Computed values

r2SCAN+U+rVV10 predicts that MnInO(AsO4) (C2/c) has a density of 5.17 g/cm3 and an E_hull (compound itself excluded from the hull) of 28 meV/atom.
r²SCAN gives RuFe3Y2 (R-3m, #166) a density of 7.23 g/cm3, an E_hull (compound itself excluded from the hull) of 45 meV/atom, a cohesive energy per atom of 4.87 eV/atom and a density of states at the Fermi level of 0.78 per eV per atom.
r²SCAN gives TcBaO3 (P63mc, #186) a density of 6.80 g/cm3, an E_hull (compound itself excluded from the hull) of 16 meV/atom and a cohesive energy per atom of 5.76 eV/atom.
r²SCAN predicts that NbGe3 (P-1) has a density of 7.10 g/cm3, an E_hull (compound itself excluded from the hull) of 97 meV/atom and a density of states at the Fermi level of 0.26 per eV per atom.
r2SCAN+rVV10 predicts that Sc3BiO6 (P21, #4) has a density of 5.66 g/cm3, an E_hull (compound itself excluded from the hull) of 55 meV/atom and a cohesive energy per atom of 6.45 eV/atom.
r²SCAN gives SnNb2O6 (C2/c) a density of 5.67 g/cm3, an E_hull (compound itself excluded from the hull) of -29 meV/atom and a cohesive energy per atom of 6.27 eV/atom.
r2SCAN+rVV10 predicts that FeLiSeS (I212121, #24) has a density of 3.44 g/cm3, an E_hull (compound itself excluded from the hull) of 4 meV/atom and a cohesive energy per atom of 3.93 eV/atom.
r2SCAN+rVV10 gives FeSc2RuTe6 (Pmn21) a density of 6.58 g/cm3, an E_hull (compound itself excluded from the hull) of 161 meV/atom, a cohesive energy per atom of 4.21 eV/atom and a density of states at the Fermi level of 0.28 per eV per atom.
r²SCAN predicts that WSi3 (Pmma, #51) has a density of 7.14 g/cm3, an E_hull (compound itself excluded from the hull) of 100 meV/atom, a cohesive energy per atom of 5.63 eV/atom and a density of states at the Fermi level of 0.26 per eV per atom.
r²SCAN predicts that IrNi6 (R-3, #148) has a density of 11.56 g/cm3, an E_hull (compound itself excluded from the hull) of 2 meV/atom, a cohesive energy per atom of 5.01 eV/atom and a density of states at the Fermi level of 1.02 per eV per atom.
r2SCAN+rVV10 gives InSnSiN3 (Pmn21) a density of 5.89 g/cm3, an E_hull (compound itself excluded from the hull) of 146 meV/atom and a cohesive energy per atom of 4.65 eV/atom.
r2SCAN+rVV10 gives ZrCuSbO5 (P21/c, #14) a density of 6.41 g/cm3, an E_hull (compound itself excluded from the hull) of 87 meV/atom and a cohesive energy per atom of 5.53 eV/atom.